Computed values

O-site N (N_O) in ScVO2(SeO3)2 (P2_1/c) (4e site (0.5, 0.57, 0.97)) was studied in r²SCAN with HSE06 band edges, where its emission linewidth at room temperature for electron capture by the 0 charge state equals 0.64 eV.

Within r²SCAN+rVV10 with HSE06 band edges, Se-site N (NSe) in ordered Mg0.2Cd0.8Se (I-4) (8g position, fractional coordinates 0.1, 0.8, 0.76, growth environment where the defect forms most readily) is found to have a formation energy (EF = Eg/2) of 2.74 eV.

Within r²SCAN+rVV10 with HSE06 band edges, a Te interstitial (Te_i) in ordered CdTe0.75S0.25 (Pmn2_1) is found to have an unpaired-electron count n_unp at a net charge of +2 of 0.00, an unpaired-electron count n_unp at a net charge of +1 of 1 and an unpaired-electron count n_unp at a net charge of 0 of 0.00.

Within DFT-r2SCAN, the (100) surface of ZrP2S6 (P42/m) (ending in P over 2 S) is found to have a work function φ of 5.6 eV.

BaSr2SnO(1 1 0) (P4/mmm) (terminated by half a layer of Sr, with BaSnO beneath) was studied in r²SCAN+rVV10, where its surface relaxation Δz of the outer Sr atoms (relative to the slab center, outward positive) equals -0.52 Å.

Within r²SCAN with HSE06 band edges, a Cu vacancy (VCu) in CuBO2 (I-42d) (remark: further charges may be stable; Its formation energy is below zero at every Fermi level, so either the crystal takes up this defect in bulk, or a competing phase that would limit it isn't listed) is found to have an emission linewidth at room temperature for electron capture by the 0 charge state of 0.61 eV.

Within r²SCAN+rVV10 with HSE06 band edges, a Bi antisite on the Se site (BiSe) in LaBi3Se6 (P2_1/m) (2e site (0.57, 0.25, 0.4)) (remark: further charges may be stable) is found to have a zero-phonon line energy E_ZPL for capture of an electron by the defect with charge 0 of 1.17 eV, an E_rel (e⁻ capture at q = 0) of 0.25 eV, an average phonon energy ⟨ħω⟩ for electron trapping at a defect of charge 0 of 15 meV, a lower limit of the Huang-Rhys parameter for electron capture at q = 0 of 16.5, a classical ΔEb for nonradiative electron capture at charge 0 of 0.85 eV and an Eem (radiative e⁻ capture, initial charge 0) of 0.92 eV.

TiSn3O8(0 1 1) (Immm) (terminated by 2 O, with TiSn beneath, from the bulk band edges) was studied in DFT-r2SCAN, where its electron affinity χ equals 5.5 eV.